Calculated properties

r2SCAN ΔSCF on r2SCAN+rVV10 geometries predicts that a surface Ti atom (bonded to 5 N, and to O of the adsorbate; 0.1 Å below the adsorbate-free surface's top heavy atom) beside intact adsorbed HCOOH on bare TiN(100) (coverage 0.86 per nm²) (remark: its lab check passed, but had no case like this; its calibration, in a metal, may not carry over; at best metastable, as a reacted form is lower) has a BE(Ti 2p3/2) relative to the Fermi edge with single-line experimental calibration of 454.91 eV.

PBEsol ΔSCF on r2SCAN+rVV10 geometries gives a surface Ti atom (bonded to 8 Si, and to Cl of the adsorbate; 0.1 Å above the adsorbate-free surface's top heavy atom) beside reacted ClF3 (split into Cl (on Ti) and 3 × F (on Ti)) on bare TiSi2 (001) substrate (C54 phase) (coverage 0.64 per nm²) (remark: its lab check passed, but had no case like this; the thin slab distorts; the surface is metastable, as it has a lower form; its calibration, in a metal, may not carry over; other products may be lower) a BE(Ti 2p3/2) relative to the Fermi edge with single-line experimental calibration of 454.25 eV.